Calculated properties

Formula  Symmetry  Case  Method  avg. NN distance rNN [angstrom]  Height difference between the highest and lowest nuclei in the film [angstrom]  Minimum nearest-neighbour distance [angstrom]
ordered NiGe0.5Si0.5  No. 26  (010) face, 17.2 Å film  DFT-PBE  2.308  15.71  2.230
AlB2N3  P3m1  (11-20) surface, 8.2 Å film  DFT-PBEsol  1.563  7.440  1.441
rutile-type ZrO2  -  (100) face, 4.9 Å film  DFT-PBE  1.977  4.367  1.968
ordered CuGa0.5Al0.5O2  No. 164  (10-10) face, 5.0 Å film  DFT-PBEsol  1.850  4.295  1.820
rock-salt ScN  No. 225  (001) face, 11.2 Å film  DFT-PBEsol  2.184  8.830  2.162
TiO2  No. 62  (001) face, 18.0 Å film  DFT-PBEsol  1.832  16.86  1.771
corundum-type In2O3  -  (0001) face, 7.2 Å film  DFT (LDA)  2.041  4.836  1.967
B27 TiSi  -  (001) face, 5.0 Å film  DFT-PBEsol  2.454  4.308  2.372